Ta2AlC MAX phase; DFT-HSE06 (remark: not checked against measurements); product ρλ of resistivity and mean free path (constant mean free path, along a) 10.2 ×10⁻¹⁶ Ω m²; product ρλ of resistivity and mean free path (constant mean free path, along c) 47.3 ×10⁻¹⁶ Ω m²; product ρλ of resistivity and mean free path (constant mean free path, averaged over directions) 13.9 ×10⁻¹⁶ Ω m²
surface reaction MoF6(ads) + Al(ads) → MoF5(ads) + AlF(ads) on Mo(111); RPBE//rev-vdW-DF2 (remark: further bonds break past the saddle); activation barrier from the separately adsorbed reactants 0.96 eV
reaction Si(CH3)3(N(C(CH3)(NCH(CH3)2))(CH(CH3)2))* → Si(CH3)2(N(C(CH3)(NCH(CH3)2))(CH(CH3)2))* + CH3* on Cu(111); harmonic transition-state theory on RPBE//rev-vdW-DF2 (remark: the surface itself rearranges; the reactant is unbound in this method, so this means little); log10 of the forward rate constant in s⁻¹ (200 °C) -18.8; log10 of the forward rate constant in s⁻¹ (300 °C) -13.6; log10 of the forward rate constant in s⁻¹ (400 °C) -10.0
A-type lanthana, N interstitial defect (N_i); r2SCAN with HSE06 band edges (remark: a lower state may be missing; the guest may have taken a host atom's site; a further charge may be stable); lowest stable charge -3 e